- zinc-blende boron monophosphide, point defect W(B), +1 charge state with 2 unpaired e⁻, excluding scattering by free carriers: r2SCAN + T-matrix and Boltzmann transport (remark: this method missed its lab check on dopants that give free carriers; leaves out scattering by the defect's spin or reorientation; rough, as it's largely extrapolated to long waves) κph (T = 300 K, n_def = 1 × 10²¹ cm⁻³) 26.1 W m-1 K-1
- gas-phase C2H4⁺ formation via e⁻ + InBr3(C2H4) → InBr3 + C2H4⁺ + 2e⁻: r2SCAN-D4//ωB97X-D3(BJ) (remark: not checked against measurements) thermodynamic threshold energy at 0 K 10.69 eV
- GaI3 adsorbed on hydroxylated α-cristobalite SiO2(101) with 4.9 single Si–OH groups per nm², molecularly adsorbed at 0.61 per nm²: rev-vdW-DF2//r2SCAN+rVV10 (remark: the same calculation in r2SCAN+rVV10 missed its lab check; counts from the monomer, though the vapour can be largely dimers) energy of adsorption, negative when adsorption is favorable -0.95 eV
- zinc at the (10-12)[1-210] symmetric tilt grain boundary in hcp ruthenium, Γ = 1/0.69 atoms/nm²: r2SCAN (remark: this method missed its lab check) segregation energy at the most stable site, relative to a substitutional site in bulk Ru (negative = favorable segregation) -0.56 eV